Compound & Space group & System & Functional & Remark & Result \\
\hline
Co3PdSi4 & No. 146 & - & optB88-vdW & doubtful & density of states within about 0.4 eV of the Fermi level 0.351 states/eV per atom \\
NdLaTe6 & - & point defect V_Te (q = 0) (next to 2 Nd and 4 Te) in a sheet, simulation box of 32 atoms & DFT-PBEsol & - & density of states within about 0.4 eV of the Fermi level 0.925 states/eV per atom; spin polarisation near the Fermi level 65.09 %; largest spin moment on one atom 3.186 μB \\
ThCr2Si2-type BaPd2As2 & - & - & DFT-PBEsol & - & density of states within about 0.4 eV of the Fermi level 0.505 states/eV per atom \\
GeSiCSn & No. 156 & - & DFT (LDA) & - & density of states within about 0.4 eV of the Fermi level 0.062 states/eV per atom \\